According to DFT-PBE, a (11-20)-oriented Zr<sub>2</sub>CSn MAX phase surface in P6<sub>3</sub>/mmc (5.0 Å film) has a DOS within ~0.2 eV of E<sub>F</sub> of 0.595 states/eV per atom.